Calculated properties

r2SCAN+rVV10 run on RhAu2Bi8 [C2/m, no. 12] finished: mean Rh Bader volume = 19.8 Å^3, mean Au Bader volume = 25.5 Å^3, mean Bi Bader volume = 30.6 Å^3
r²SCAN run on TiMnGa2 [P4/mmm, no. 123] finished: mean Ti Bader volume = 11.1 Å^3, mean Mn Bader volume = 14.0 Å^3, mean Ga Bader volume = 17.3 Å^3
r2SCAN+rVV10 run on LiSc3I8 [R-3m, no. 166] finished: mean Li Bader volume = 4.0 Å^3, mean Sc Bader volume = 12.5 Å^3, mean I Bader volume = 45.8 Å^3
r2SCAN+rVV10 run on Ge2O3 [R-3] finished: mean Ge Bader volume = 13.3 Å^3, mean O Bader volume = 12.9 Å^3
r2SCAN+rVV10 run on BaPt2BiSb [P21/m, no. 11] finished: mean Ba Bader volume = 25.7 Å^3, mean Pt Bader volume = 25.4 Å^3, mean Bi Bader volume = 25.6 Å^3, mean Sb Bader volume = 23.2 Å^3
r²SCAN run on Ca2CuSn2 [C2/m, no. 12] finished: mean Ca Bader volume = 15.3 Å^3, mean Cu Bader volume = 21.2 Å^3, mean Sn Bader volume = 37.4 Å^3
r²SCAN run on LiGe [I41/a, no. 88] finished: mean Li Bader volume = 3.8 Å^3, mean Ge Bader volume = 30.3 Å^3
r²SCAN run on KLiMoO4·H2O [Pbca, no. 61] finished: mean K Bader volume = 20.1 Å^3, mean Li Bader volume = 3.0 Å^3, mean Mo Bader volume = 11.2 Å^3, mean O Bader volume = 18.5 Å^3, mean H Bader volume = 1.6 Å^3
r2SCAN+rVV10 run on LiBaGaSb2 [I-4m2, no. 119] finished: mean Li Bader volume = 3.7 Å^3, mean Ba Bader volume = 29.2 Å^3, mean Ga Bader volume = 21.6 Å^3, mean Sb Bader volume = 41.7 Å^3
r²SCAN run on La10Ga3Ge3 [P-62m] finished: mean La Bader volume = 28.5 Å^3, mean Ga Bader volume = 35.2 Å^3, mean Ge Bader volume = 36.3 Å^3
r²SCAN run on Sr3InGe3 [C2/m, no. 12] finished: mean Sr Bader volume = 21.5 Å^3, mean In Bader volume = 27.7 Å^3, mean Ge Bader volume = 35.1 Å^3
r2SCAN+rVV10 run on AgIrTe4 [P2/m, no. 10] finished: mean Ag Bader volume = 20.5 Å^3, mean Ir Bader volume = 20.4 Å^3, mean Te Bader volume = 29.4 Å^3